Task: estimate the AM05 result for Mg3Cd3HfO8 (C2/m).
Answer: volume per atom 12.5 A^3/atom

When unstrained Zn2SiO4 (willemite, R-3) is measured, the static permittivity is 6.5 (ceramic, microwave frequency, up to 97% dense).
Task: estimate the DFT-r2SCAN result for zinc silicate-III (Pnma, no. 62) (-1% (010) biaxial strain).
Answer: static ε_r 6.5

Task: estimate the PBEsol+SOC result for the Sc-Zn compound ScZn5 (F-43m, no. 216) (keeping the ScCu5 lattice).
Answer: D(E) averaged from about 0.2 eV below to about 0.2 eV above E_F 0.370 states/eV per atom

Q: What does DFT-r2SCAN give for the Rh-Sn-Pb compound Rh4Sn3Pb5 (P-43m, no. 215) ([110] axis strained uniaxially by +2.4%)?
A: The volume per atom is 23.2 A^3/atom.

Task: estimate the DFT-HSE06 result for ordered Cs0.5Rb0.5H (R3m, no. 160).
Answer: Debye characteristic temperature from elastic data 159.8 K

Q: What does SevenNet-0 (machine-learned potential) give for wolframite-type scandium tantalate (P2/c, no. 13) ((010) plane strained biaxially by +1.5%, remaining dimensions unchanged) (remark: without LO-TO splitting)?
A: The maximum zone-center phonon frequency (no LO-TO splitting) is 762 cm^-1.

Q: What does DFT-PBEsol give for the V-Ta-Mo compound VTa2Mo (P4/mmm, no. 123) (remark: without LO-TO splitting)?
A: The maximum zone-center phonon frequency (no LO-TO splitting) is 263 cm^-1.

Q: What does DFT-HSE06 give for HfRh2Pt (P4/mmm)?
A: The frequency of the lowest Γ-point optical mode (negative values denote imaginary frequencies) is 125.5 cm^-1.

Q: What does PET-OMat-S (machine-learned potential) give for KScO2 (P63/mmc)?
A: The volume per atom is 14.1 A^3/atom.

Task: estimate the DFT-HSE06 result for the barium niobium oxide Ba2Nb2O7 (C2/m, no. 12) (under 16 GPa).
Answer: frequency of the lowest Γ-point optical mode (negative values denote imaginary frequencies) 39.87 cm^-1

Q: What does DFT-r2SCAN give for V2W2CN (I-4m2) (on the lattice of Ti2W2CN)?
A: The ⟨d_NN⟩ is 2.059 Å and the ⟨d_NN⟩ (V site, 3-fold coordination) is 2.104 Å.

Q: What does PBEsol+SOC give for Co5Si (P2/m)?
A: The D(E) averaged from about 0.4 eV below to about 0.4 eV above E_F is 1.337 states/eV per atom, the largest on-site spin moment is 1.338 Bohr magnetons and the maximum on-site orbital magnetic moment (absolute value) is 0.060 Bohr magnetons.

Q: What does DFT-r2SCAN give for the potassium sodium calcium bromide KNaCa2Br6 (R3, no. 146) (keeping the KNaSr2Br6 lattice)?
A: The theoretical E_g is 5.06 eV.

Q: What does DFT (LDA) give for ordered Ba0.2Sr0.8 (R-3m, no. 166)?
A: The D(E) averaged from about 0.2 eV below to about 0.2 eV above E_F is 1.145 states/eV per atom.

Task: estimate the DFT-r2SCAN result for CrB-type vanadium monoboride (Cmcm, no. 63) (uniaxially strained by -2.4% along [010], zero transverse strain).
Answer: D(E) averaged from about 0.2 eV below to about 0.2 eV above E_F 0.275 states/eV per atom, Fermi-surface average of v_F 4.095 10⁵ m/s, strain energy E_s 11.63 meV atom⁻¹ and uniaxial stress σ (positive in tension) -17.87 GPa

Task: estimate the DFT-PBEsol result for the scandium oxide Sc2O (I41/amd, no. 141).
Answer: volume per atom 15.1 A^3/atom